{"formula": "GaCu₃Ca₄", "sg": "Pm", "xc": "DFT-r2SCAN", "ΔEf [eV atom⁻¹]": -0.20}
{"formula": "RuCu2Al2", "sg": "I4/mmm", "xc": "DFT-r2SCAN", "volume per atom [Å3/atom]": 12.7}
{"formula": "Sc2Zr2C3Cl2", "sg": "P-3m1", "xc": "r²SCAN+rVV10", "compression modulus [GPa]": 79}
{"formula": "Zn6As3Br2Cl", "sg": "I212121", "case": "Li on Zn's site", "xc": "r²SCAN+rVV10, against HSE06's band edges", "donor level below the CBM [eV]": 1.34, "acceptor charge transition level referenced to the VBM [eV]": 0.99, "deepest defect level measured from the nearest band edge [eV]": 0.99}
{"formula": "Hf₂B₂O₇", "sg": "Pnma", "xc": "DFT-r2SCAN", "εs": 14.0}
{"formula": "TlBa22BiTh8S56", "sg": "Cm", "xc": "r²SCAN+rVV10", "theoretical energy band gap [eV]": 1.75}
{"formula": "MoYN₃", "sg": "C2/c", "xc": "DFT-r2SCAN", "volume per atom [Å3/atom]": 14.9}
{"formula": "SnPbK₂I₂Cl₄", "sg": "P2₁/c", "xc": "G0W0 with spin-orbit coupling", "theoretical energy band gap [eV]": 2.73}